With RPBE//r2SCAN+rVV10, we obtain for GaN(10-10) with one OH on each top Ga and one H on each top N, after adsorption of 8.1 HF per nm² (0.99 nm² cell) (remark: a rebuilt layer, which a real surface needn't reach) a shift of the vacuum level from the unmodified surface (against the potential deep in the slab) of -1.22 eV.
Calculations on the reaction PHC(CH3)3* → PH2* + CH2C(CH3)2(g) (β-hydride elimination; the group's β H atom goes to the P atom that bore the alkyl) at the two atoms of one dimer (Si-PHC(CH3)3 and Si-H) on otherwise H-passivated Si(001)-2×1 surface (2.36 nm² cell) with transition-state theory on rev-vdW-DF2//r2SCAN+rVV10 (remark: not checked against measurements; a lower path may exist; a structure isn't fully relaxed) yield a log10 of the rate constant of crossing the barrier in s⁻¹ (400 °C) of -1.7, a log10 of the rate constant of crossing the barrier in s⁻¹ (600 °C) of 2.0, a log10 of the rate constant of crossing the barrier in s⁻¹ (800 °C) of 4.4 and a log10 of the rate constant of crossing the barrier in s⁻¹ (1000 °C) of 6.0.
With optB88-vdW//rev-vdW-DF2, we obtain for the reaction Ni(tmeda)Cl* → NiCl* + tmeda* on Ni/Si-terminated NiSi(010) (axes b < a < c) (tmeda: tetramethylethylenediamine) (remark: this method puts whole depositions too far uphill) a reaction energy (each species adsorbed separately) of 0.02 eV.
Calculations on oxygen vacancy near the HfO₂/Si(001) interface (2.7 Å into the amorphous HfO2 from interface 1, the upper (001) face of Si against HfO2) with TASK (remark: one site in one model; shallow levels aren't counted; a nearby site is lower; a lower state of another sort isn't counted; a lower structure may be missing) yield a stable charge across the gap of Si of 2 e.
With HSE06, we obtain for a complex of Si-site P and Hf-site Ti in hafnon (hafnium orthosilicate) (charge -3, spin 1, about C1 symmetry, nucleus: O with 1 P at 1.56 Å and 1 Hf at 2.05 Å, 2.83 Å from the atom with the most spin) an isotropic ¹⁷O hyperfine coupling a of -11.8 MHz, an axial ¹⁷O hyperfine coupling b (A∥ = a + 2b) of -2.21 MHz, a quadrupole coupling eQVzz/h of ¹⁷O of -5.93 MHz, a field-gradient asymmetry η of 0.11, a net spin on the atom (in its Voronoi cell) of 0.034 electrons and a net s spin on the atom (in its PAW sphere) of 0.003 electrons.
Calculations on the reaction 1/2 F2(g) → F(surface) on initially bare Ru(10-10), after adsorbing 1.1 F per nm² (0.92 nm² cell) with rev-vdW-DF2//r2SCAN+rVV10 (remark: r2SCAN+rVV10 missed its lab check; r2SCAN+rVV10's magnetism here may be an artefact) yield a mean reaction energy (from zero up to this coverage) of -3.36 eV.
Calculations on 2H-MoS₂ (P63/mmc) with 6.25% of the S atoms replaced by Sb (2.3×10²¹ cm⁻³) (bulk layered crystal, periodic array of neutral dopants, at the undoped r2SCAN+rVV10 lattice, no spin-orbit coupling) with r2SCAN on r2SCAN+rVV10 geometries (remark: not checked against measurements; its carriers are neither clearly free nor bound) yield an energy of the conduction valley at K relative to the band edge (undoped host) of 0.064 eV.
With PBEsol on HSE06 geometries, we obtain for B on Al's site next to O on N's site in wurtzite AlN [P63mc] (charge 0, spin 1/2, about Cs symmetry, nucleus: Al with 4 N at 1.87 to 1.92 Å, 3.09 Å from the atom with the most spin, mean of 2 alike) a net spin on the atom (in its Voronoi cell) of 0.014 electrons.